First-principles data

Within BEEF-vdW, HfMoP (P-62m) (on the lattice of HfTiP) is found to have a density of states within about 0.2 eV of the Fermi level of 0.447 states/eV per atom. Within LDA, S1 Se1 Te2 Zr2 (P3m1, No. 156) (P = 0.5 GPa) is found to have a density of states within about 0.2 eV of the Fermi level of 0.289 states/eV per atom. Within PBEsol, CaZn5As4 (P-3m1) is found to have a density of states within about 0.2 eV of the Fermi level of 0.155 states/eV per atom, an elastic constant C11 of 111.4 GPa, an elastic constant C12 of 63.38 GPa, an elastic constant C13 of 36.84 GPa, an elastic constant C33 of 119.1 GPa and an elastic constant C44 of -1.33 GPa. Ta1 W5 (Cmmm, No. 65) (under uniaxial strain of -2.4% in the [001] direction) was studied in HISS, where its density of states within about 0.2 eV of the Fermi level equals 0.215 states/eV per atom, its energy relative to the unstrained cell equals 11.88 meV/atom and its uniaxial stress, positive in tension equals -10.13 GPa. Mn1 Mo1 Ta8 (P-1, No. 2) was studied in rev-vdW-DF2, where its density of states within about 0.2 eV of the Fermi level equals 0.909 states/eV per atom. Within HSE06, Nb5Hf (C2/m) is found to have a density of states within about 0.2 eV of the Fermi level of 1.122 states/eV per atom. Within PBEsol, Ti3Zn2Si (P4/mmm) is found to have a density of states within about 0.2 eV of the Fermi level of 0.905 states/eV per atom, a shear modulus (Hill average) of 49.14 GPa, a Young's modulus (Hill average) of 130.8 GPa, an elastic constant C11 of 166.6 GPa, an elastic constant C12 of 108.2 GPa and an elastic constant C13 of 108.0 GPa. Ir3 La1 Ti2 (P4/mmm, No. 123) was studied in LAK (remark: doubtful), where its density of states within about 0.2 eV of the Fermi level equals 0.251 states/eV per atom. Mo1 Ta7 (Cmmm, No. 65) (biaxial ε∥ = -0.8%, (010) plane) was studied in HSE06, where its density of states within about 0.2 eV of the Fermi level equals 0.965 states/eV per atom, its energy relative to the unstrained cell equals 1.718 meV/atom and its mean in-plane stress, positive in tension equals -2.281 GPa. Within r2SCAN+SOC, Ga2NSb (Pmc21) (+1.2% uniaxial strain along [100]) is found to have a density of states within about 0.2 eV of the Fermi level of 0.152 states/eV per atom. C2 Ge1 Si1 Ti4 (P-6m2, No. 187) was studied in rSCAN, where its density of states within about 0.2 eV of the Fermi level equals 0.380 states/eV per atom. Cr4 Ti1 V1 (F-43m, No. 216) was studied in PBEsol, where its density of states within about 0.2 eV of the Fermi level equals 0.729 states/eV per atom, its shear modulus (Hill average) equals 84.17 GPa, its Young's modulus (Hill average) equals 225.1 GPa, its elastic constant C11 equals 329.4 GPa, its elastic constant C12 equals 180.5 GPa and its elastic constant C44 equals 91.37 GPa. Al1 Cu4 (C2/m, No. 12) was studied in HSE06, where its density of states within about 0.2 eV of the Fermi level equals 0.229 states/eV per atom. HfSi2 (P6222) (on the lattice of VSi2) was studied in r2SCAN+SOC, where its density of states within about 0.2 eV of the Fermi level equals 0.307 states/eV per atom. Ag1 Cu3 (I4/mmm, No. 139) was studied in r2SCAN, where its density of states within about 0.2 eV of the Fermi level equals 0.278 states/eV per atom, its mean Fermi velocity equals 11.52 10⁵ m/s, its Drude plasma energy (mean over directions) equals 9.056 eV, its Drude plasma energy (in the basal plane) equals 8.985 eV, its resistivity times mean free path, ρλ (mean over directions) equals 7.279 10⁻¹⁶ Ω m² and its resistivity times mean free path, ρλ (in the basal plane) equals 7.331 10⁻¹⁶ Ω m². Within r2SCAN+SOC, Hf2 N3 Nb2 (Imm2, No. 44) is found to have a density of states within about 0.2 eV of the Fermi level of 0.386 states/eV per atom.